Calculated properties

crystal, system, functional, result
gaseous VO(NH2)⁺, "doublet, cation of: amidooxovanadium", ωB97X-D3(BJ), R_V–O 1.524 Å; R_V–N 1.800 Å; N–V–O angle 113 degrees
gaseous V(OMe), name: methoxovanadium, ωB97X-D3(BJ), R_V–O 1.804 Å
gaseous VO(NH2)3, -, PBE0-D3(BJ), interatomic distance between the central vanadium atom and the oxygen atom of the ligand 1.558 Å; interatomic distance between the central vanadium atom and the nitrogen atom of the ligand 1.839 Å; IAO partial charge of the central V atom 1.40 e; net Bader charge on the V center 2.16 e
second saddle point along the reaction path for V–O bond rupture by H3PO4 in water-solvated VO(OH)2-OVO(OH)2 (cluster model for V2O5), "3 further explicit waters, etchant at 1 mol/L, a path on which the metal first binds the new group; at this point: H transfer", B3LYP-D4/C-PCM, distance between the central V and the leaving O 2.005 Å; magnitude of the imaginary vibrational frequency 878 cm-1
gaseous VOBr2⁻, "triplet, anion of: dibromooxovanadium", ωB97X-D3(BJ), R_V–O 1.588 Å; vanadium–bromine distance (centre to ligand) 2.458 Å; θ(Br–V–Br) 119 degrees; Br–V–O angle 120 degrees
gaseous V(OtBu)4, -, PBE0-D3(BJ), interatomic distance between the central vanadium atom and the oxygen atom of the ligand 1.772 Å; IAO partial charge of the central V atom 1.48 e; net Bader charge on the V center 2.16 e
the first intermediate in the aqueous cleavage of the V-O bond of VO(OH)2-OVO(OH)2 (a cluster model of V2O5) by HF2⁻, "3 further explicit waters, etchant at 1 mol/L, a path on which the metal first binds the new group; at this point: with the bond whole and a new group other than water on the metal", B3LYP-D4/C-PCM, distance between the central V and the leaving O 1.778 Å; V–F distance to the incoming group 1.798 Å; angle between the newly formed bond and the leaving-group bond 109 degrees
first activated complex formed when an aqueous HF2⁻ ion breaks the vanadium–oxygen bond of the V2O5 model compound VO(OH)2-OVO(OH)2, "3 further explicit waters, etchant at 1 mol/L, a path on which the metal first binds the new group; at this point: V-F forms and H transfer", B3LYP-D4/C-PCM, "distance between the central V and the leaving O 1.786 Å; magnitude of the imaginary vibrational frequency 587 cm-1; interatomic distance r(V-F) for the developing bond 2.208 Å; ∠(forming bond, bond to LG) 82 degrees"
gaseous VOCl3⁻, "doublet, anion of: trichlorooxovanadium", ωB97X-D3(BJ), R_V–O 1.559 Å; vanadium–chlorine distance (centre to ligand) 2.261 Å; smallest ∠(Cl–V–Cl) 104 degrees; largest chlorine–vanadium–chlorine bond angle 113 degrees; minimum Cl-V-O angle 106 degrees; largest Cl–V–O bond angle 114 degrees